First-principles data

CuAu-type In0.5Ga0.5P; PBE0@PBE; calculated band gap 2.4 eV [lab value: In0.5Ga0.5P (alloy): band gap = 1.99 eV (13 K, direct)]
CdPb5O6, sheet, +0.5% uniaxial strain in its plane, at right angles to a shortest lattice vector; PET-MAD-S 1.6 (machine-learned potential); energy relative to the unstrained cell 0.022 meV/atom; uniaxial stress, positive in tension 0.040 N/m
Hf3ZrCN3 (space group Pm, #6); PBEsol; energy of formation -1.7 eV per atom
wurtzite InSb, uniaxial [1-100] strain of +1.6%; PBE; energy relative to the unstrained cell 1.174 meV/atom; uniaxial stress, positive in tension 0.835 GPa
BaSc4Si3 (space group P4/mmm, #123); SevenNet-l3i5 (machine-learned potential); energy of formation -0.5 eV per atom
As (space group P4/mmm, #123); r²SCAN+D3(BJ); density 6.399 g/cm³; mean distance to the nearest neighbour 2.684 Å; lattice constant a 2.684 Å; lattice constant c 2.700 Å; shortest distance from As to another atom 2.684 Å [lab value: As (grey, R-3m): density = 5.73 g/cm³ (293 K)]
In3SbSe6, sheet; LDA; mean distance to the nearest neighbour 2.652 Å; height between the outermost atoms 6.604 Å; lattice constant a 3.926 Å; lattice constant b 6.756 Å; mean distance from the In site to its 6 nearest neighbours 2.774 Å
SiSe2 (space group Ibam, #72), under biaxial strain of +1.5% in the (100) plane, other dimensions fixed; PBE+D3(BJ); static permittivity 7
ordered Sn0.5Ge0.5AlO3 (space group R3, #146); PBE0@PBE; calculated smallest direct gap 3.759 eV
ordered BaHf0.5Zr0.5O3 (space group P4/mmm, #123); HSE06@PBE; calculated band gap 5.2 eV
ScGe2SbS5, sheet, under an in-plane biaxial strain of -1%; PBE; calculated band gap 0.9 eV
ordered Hf0.5Zr0.25Ti0.25S2 (space group P2/m, #10), -1% (001) biaxial strain; PBE+D3(BJ); lattice constant a 6.093 Å; lattice constant b 3.520 Å; lattice constant c 11.42 Å; density 5.103 g/cm³; mean distance to the nearest neighbour 2.487 Å; shortest distance from S to its first shell of neighbours 2.438 Å
ordered Hg0.5Zn0.5S (space group P3m1, #156); Stillinger-Weber (force field); volume 22 Å³ per atom
AgCuSn2 (space group P4mm, #99); rev-vdW-DF2 (remark: doubtful); volume 21 Å³ per atom
ordered VW0.5Mo0.5Te4 (space group P3m1, #156), +0.5% (0001) biaxial strain; rev-vdW-DF2; calculated band gap 0.0 eV
Cs2AgBiBr6 (space group Fm-3m, #225); PBEsol; volume 35 Å³ per atom